First-principles data

Crystal, Symmetry, Case, Functional, Remark, Result
bare Ga2O3(010) in its β phase, -, "ordered monolayer of the alcohol C10H5F17O (R-OH → RO* + H*, R = 1H,1H,2H,2H-perfluorodecyl, H* on a surface anion), coverage 2.91 molecules nm⁻², 2 per surface cell", rev-vdW-DF2, -, number of gauche bonds in the tails 0 per cell; mean number of bonds to the surface 1.5 per molecule; mean bond length from the molecule's O to the surface's Ga 1.94 Å
Ir in place of one Rh atom 3.3 Å below the Si-terminated MnP-type RhSi(011) surface, -, axes b < a < c, rev-vdW-DF2, -, height of Ir above the clean surface's top atoms -3.32 Å; displacement of Ir from the lattice site 0.01 Å; distance from Ir to the nearest Si 2.40 Å; distance from Ir to the nearest Rh 2.85 Å; Bader charge of Ir -1.22 e; largest displacement of a host atom 0.02 Å
encounter complex for gas-phase conversion of Ta(CH3O)5 and Zn(C2H5)2 into Ta(C2H5)(CH3O)4 and Zn(C2H5)(CH3O) by ligand exchange, -, multiplicity = 1, PW6B95-D3(BJ)//ωB97X-D3(BJ), not checked against measurements, enthalpy at 298 K relative to the separated reactants -49.5 kJ/mol
"bare θ-TaN(0001), ending in Ta", -, "C atom (in C5HF6O2; bonded to 3 F and C; one of 2 alike) of reacted hexafluoroacetylacetone (enol) (split into C5HF6O2 (on Ta) and H (on Ta)), surface concentration Γ = 1.12 nm⁻²", r2SCAN ΔSCF on r2SCAN+rVV10 geometries, "its lab check passed, but had no case like this; the surface is metastable, as it has a lower form; other products may be lower", "core-level C 1s binding energy (from the Fermi level, calibrated to one measured line) 291.46 eV"
gaseous Mo(OH)3Cl, -, -, ωB97X-D3(BJ), -, dipole moment 0.33 D
adsorbate-free Ru(0001), -, "band of the antisymmetric deformation of CH3 bonded to Si (the lower in wavenumber of 2 such; one mode per cell) at the reacting site after the step SiMe3* → SiMe2* + Me* (earlier: SiMe3(NMe2) dissociates at its bond to NMe2), 1.0 nm² per periodic cell", r2SCAN+rVV10, not checked against measurements; the product may have lower forms, "infrared intensity (per cell, field normal to the surface) 0.1 km/mol"
the gas-phase dissociative electron attachment e⁻ + CoCp(CO)(py) → CoCp(py)⁻ + CO, -, py: pyridine, B2GP-PLYP-D3(BJ)//ωB97X-D3(BJ), not checked against measurements; a ground state's spin is unsure; spin-contaminated, thermochemical threshold energy at 0 K -0.07 eV
polar orthorhombic (Pca21) ZrO2 with Ce on 6.25% of the cation sites, -, "(111)-oriented film at +1% epitaxial strain, biaxial, one Zr30Ce2O64 special quasirandom structure, uniform switching in which polar layers become spacers and vice versa", HSE06 on r2SCAN+rVV10 geometries, not checked against measurements, switching barrier 28.0 meV per formula unit
"substitutional carbon defect (C_Si) near the SiO2-on-SiC interface (4H polytype, (11-20) plane)", -, "layer: amorphous SiO2, distance from interface 2: 2.0 Å, bonded atoms: 1 C + 3 O", TASK, one site in one model; includes a wider rearrangement of the stack; its depth differs with its charge; the same calculation in HSE06 missed its lab check, effective correlation energy U (charge +1) 2.27 eV
gaseous CO(OH)2, -, name: carbonic acid, binary-encounter-Bethe (BEB) theory on G0W0 levels//ωB97X-D3(BJ), not checked against measurements, "electron-impact ionization rate coefficient (Maxwellian electrons, kT = 2 eV) 5.1e-17 m³/s; electron-impact ionization rate coefficient (Maxwellian electrons, kT = 3 eV) 5.9e-16 m³/s; electron-impact ionization rate coefficient (Maxwellian electrons, kT = 5 eV) 5.2e-15 m³/s; electron-impact ionization rate coefficient (Maxwellian electrons, kT = 10 eV) 3.4e-14 m³/s"
a-In–Ga–Zn–O with cation ratio In:Ga:Zn = 1:4:1, -, "O atom (of a hydroxyl; neighbours Ga at 1.91 Å (which has 4 O), Ga at 1.93 Å (5 O); H at 0.983 Å; 0.98 Å from the defect) at interstitial H (charge +1; as a hydroxyl; nearest metals Ga at 2.4 Å, Ga at 2.4 Å, Ga at 2.8 Å, Zn at 2.9 Å and Ga at 3.0 Å), spectrum broadened by 1 eV, photon energies calibrated using the experimental ZnO peak", r2SCAN with a full core hole, not checked against measurements; a learned potential made the glass, peak cross-section of the O K-edge absorption (the only peak) 1.56 Mb
amorphous InZnO_x (In/Zn = 1/3), -, "O atom (bonded to 1 In and 3 Zn; 3.14 Å from the defect) at an O vacancy holding two H (charge +2; as one H on metal and a hydroxyl; the missing O was bonded to 4 Zn; nearest metals Zn at 1.9 Å, Zn at 1.9 Å, Zn at 2.1 Å, Zn at 3.2 Å and Zn at 3.4 Å)", HSE06 on r2SCAN geometries, such values missed their lab check; a learned potential made the glass, quadrupole coupling C_Q of ¹⁷O -3.10 MHz
a shorted capacitor of tetragonal (P4mm) PbTiO3 (001) between VN(001) electrodes, -, "16 cation planes thick, ending in TiO2 below and PbO above, rock-salt VN strained to fit the film, abrupt single-domain model, polarized away from the top interface, at the interface that the polarization points toward", r2SCAN+rVV10, not checked against measurements; the electrode is strained by up to 5.3%, areal density of contacts from the film's Ti to the electrode's V 26.6 per nm²; shortest length of contacts from the film's Ti to the electrode's V 2.73 Å; mean length of contacts from the film's Ti to the electrode's V 2.73 Å
ZrSi2, Cmcm, "C bound to the Zr vacancy, C adjacent to 3 Si and 1 Zr, E_f(vacancy) included, reference states: C(diamond) for the solute, pure Zr for the removed atom", r²SCAN, not checked against measurements, solution energy (without zero-point energy) 5.11 eV
otherwise clean AlAs(110) surface, -, "reaction PHC(CH3)3* → PH* + H* + CH2C(CH3)2(g) (β-hydride elimination; the group's β H atom goes to a surface As atom that is bonded to its site) at two bonded surface atoms (Al-PHC(CH3)3 and As-H), in-plane supercell area 1.36 nm²", r2SCAN+rVV10, -, zero-point correction to the activation barrier -0.17 eV; zero-point correction to the reaction energy (to the separated products) -0.24 eV
a-In2O3, -, "In atom (bonded to 6 O; 3.55 Å from the defect) at interstitial H (charge -1; as H on metal; nearest metals In at 1.9 Å, In at 2.0 Å, In at 2.9 Å, In at 3.3 Å and In at 3.4 Å)", HSE06 on r2SCAN geometries, "such values missed their lab check, which had only other elements; a learned potential made the glass; the structure isn't a minimum in HSE06; usually not the lowest form at this charge", quadrupole coupling C_Q of ¹¹⁵In 142 MHz